First-principles data

* Ga2ScInO6 (space group R3): PBEsol cell volume per atom 10.9 A^3/atom
* hexagonal HfSiC2 (space group P6_3mc), (0001) in-plane biaxial strain of -0.8%: PET-MAD-S 1.6 (machine-learned potential) total energy per atom referenced to zero strain 1.757 meV atom⁻¹, average in-plane stress (σxx + σyy)/2 (tensile > 0) -2.718 GPa